Calculated properties

compound; symmetry; method; result
GdFe(CN)6·4H2O; No. 63; r²SCAN+rVV10; mean electron effective mass 3.10 m_e
Mg30MnSnO32; No. 123; r²SCAN+U; sizes of spin moments (with spin-orbit coupling, Mn) 4.01 μB
GdYAg2O4; P-3m1; DFT-r2SCAN; mean spins with what they induce (Gd) 7 μB
LiPa2PuS4; No. 10; DFT-r2SCAN; "states at the Fermi level per eV per atom of its element (Pa 6d) 0.23; states at the Fermi level per eV per atom of its element (Pa 5f) 0.42; states at the Fermi level per eV per atom of its element (Pu 6d) 0.30; states at the Fermi level per eV per atom of its element (Pu 5f) 1.99; states at the Fermi level per eV per atom of its element (S 3p) 0.040"
Ag2AlSbTe4; I-4; r²SCAN+rVV10; "electrons per atom (filled shells, Ag 4d) 9.9; band centre from the valence band top (filled shells, Ag 4d) -4.26 eV; electrons per atom (filled shells, Al 3p) 1.8; electrons per atom (filled shells, Sb 5s) 2.0; band centre from the valence band top (filled shells, Sb 5s) -9.19 eV; electrons per atom (filled shells, Sb 5p) 2.7"
Nd4S3Br6; No. 15; r²SCAN+rVV10; "elastic constant (C11) 72.8 GPa; elastic constant (C12) 36.1 GPa; elastic constant (C13) 33.8 GPa; elastic constant (C22) 70.7 GPa; elastic constant (C23) 48.1 GPa; elastic constant (C33) 93.3 GPa"
Rb3Ag2NiCl8; No. 164; r²SCAN+U+rVV10; volume 28 Å³/atom
Li2Ac3OsO9; No. 164; DFT-r2SCAN; "mean Bader basin volume (Li) 2.7 Å³; mean Bader basin volume (Ac) 20.4 Å³; mean Bader basin volume (Os) 9.1 Å³; mean Bader basin volume (O) 12.6 Å³"